r²SCAN predicts that a (103) slab of MnFeB (space group Fmmm) has a vacuum work function of 4.43 eV.
r²SCAN gives Nd₃BiO₆ (space group Ia3̄) an enthalpy of formation of -3.02 eV atom⁻¹.
r2SCAN+rVV10 gives a (101) slab of perovskite CaTiO₃ (space group Pnma) (remark: from the mean of two faces 2.6 eV apart) an ionisation energy I at the semilocal level of 5.77 eV and an electron affinity (semilocal DFT) of 2.93 eV.
HSE predicts that ZrSnO₄ (space group Cmmm) has a calculated smallest direct gap of 3.89 eV and a calculated energy gap including spin-orbit interaction of 3.89 eV.
r2SCAN+rVV10 gives Pd8TcSe15 (space group P1) an elastic shear modulus of 20 GPa and a Young's modulus E of 52 GPa.
r²SCAN gives Lu2CoAl4Ge2 (space group I4/mmm) a net magnetic moment μ of 0.00 μB per atom.
the study of a defect (r2SCAN, against HSE06's band edges, with one trapped carrier's self-interaction removed) predicts that interstitial Na in Bi₃Ga₅O₁₂ (space group Ia3̄d) has a mid-gap defect formation energy in the most favourable chemical-potential limit of 2.84 eV and an interstitial E_f at EF = Eg/2 (elemental chemical potential) of 0.96 eV.
HSE predicts that Ag₂HgSiTe₂Se₂ (space group C2) has a calculated energy band gap of 1.01 eV.
r2SCAN+rVV10 gives a neutral Te vacancy in GeTe2 (space group P-3m1) (Te-rich) an energy of formation of 0.43 eV.
r2SCAN, against HSE06's band edges gives interstitial Cu in BiTaO₄ (space group P1̄) a donor depth below Ec of 0.72 eV, an acceptor transition level relative to the valence band maximum of 3.46 eV and a deepest defect level measured from the nearest band edge of 1.97 eV.
r²SCAN gives interstitial Mg in Sc₄In₂O₉ (space group P3̄c1) (remark: with one In atom pushed out of its site, with the framework broken) an interstitial magnesium binding energy of -1.78 eV.
r²SCAN predicts that a neutral vacant N site in ZrTa₃N₆ (space group P2₁/m) (in the nitrogen-rich limit) has an energy of formation of 1.63 eV.
the study of doping limits (r2SCAN, against HSE06's band edges) gives Ag₂SiTe₂S (space group Cmc2₁) a CBM energy minus n-type Fermi-level pinning energy of 0.80 eV.
r2SCAN+U gives CaFe₃Ti₄O₁₂ (space group Im3̄) an enthalpy of formation of -2.78 eV atom⁻¹.
HSE predicts that TlHoS2 (space group R-3m) (remark: 4f levels left out) has a calculated energy band gap of 1.98 eV.
r²SCAN gives the (111) surface of Co7ZnSi16 (space group Fm-3m) (no spin) a surface energy γ of 1.48 J m-2.
r²SCAN gives the (130) surface of Ta2Be3 (space group Cmcm) a surface energy γ of 3.13 J m-2.
PET-MAD, on structures that it relaxed and DFT didn't predicts that a (100) slab of Ti₃GaN (space group Pm3̄m) (remark: on the TiGa side of (100), O next to Ti, H to Ga and Ti) has a dissociation barrier of adsorbed H₂O (MLIP, on MLIP-relaxed structures) of 0.61 eV, a MLIP transition-state energy for H₂O dissociation on MLIP-relaxed structures of -0.353 eV and a MLIP energy of adjacent coadsorbed H₂O fragments (MLIP-relaxed structures) of -1.75 eV.
r²SCAN predicts that La₃₂N₃₁Se (space group Pm3̄m) has an enthalpy of formation of -1.54 eV atom⁻¹.
r²SCAN predicts that Zn₃InGaO₆ (space group R3m) has a volume of 11.8 Å³/atom.
r²SCAN predicts that G-La₂Si₂O₇ (space group P2₁/c) has a K0 of 88 GPa.
r²SCAN gives CuPt₅Se₈ (space group F4̄3m) a density ρ of 9.57 g/cm3, a ΔE vs. competing phases of 69 meV per atom, an atomization energy per atom of 4.10 eV atom⁻¹ and a total DOS at the Fermi energy of 0.37 per eV per atom.
r2SCAN+D4 predicts that a (111) slab of YAlC (space group Cmcm) has a surface energy γ of 1.04 J m-2.
r2SCAN+rVV10 predicts that Mo₃₂TeS₆₃ (space group P3m1) has a net magnetic moment μ of 0.00 μB per atom.
r²SCAN gives La3Ga5O12 (space group Ia-3d) a net magnetic moment μ of 0.00 μB per atom.
r²SCAN gives GaSnO₂ (space group R3̄m) (remark: with most of the surface rearranged) an elongation ratio of the Wulff shape of 1, a Wulff shape flatness of 1.15, a relative area of the most exposed facet family in the Wulff construction of 65 %, an area-weighted mean surface energy from the Wulff construction of 0.451 J m-2, a ΔEf (5 nm particle) of -1.472 eV atom⁻¹ and a sphericity of the Wulff shape of 0.88.
HSE gives Mg₂InPN₄ (space group Pmn2₁) a bulk modulus K at the HSE06 level of 160 GPa, a shear modulus calculated with the HSE06 hybrid functional of 86 GPa and a Young's modulus E from the HSE06 hybrid functional of 218 GPa.
r2SCANh predicts that MgZnSeS (space group P3m1) has a calculated energy band gap of 3.19 eV.
r²SCAN gives TbCuGe (space group P63mc) a volume of 19.1 Å³/atom.
r²SCAN predicts that Sc5GeSe5 (space group C2/m) has a volume of 22.1 Å³/atom.
GGA-PBEsol predicts that the (001) surface of SrCaCrNbO6 (space group Pc) has a surface energy γ of 1.26 J m-2.
r2SCAN+rVV10 predicts that Sc5TaC4 (space group Cm) has a net magnetic moment μ of 0.07 μB per atom.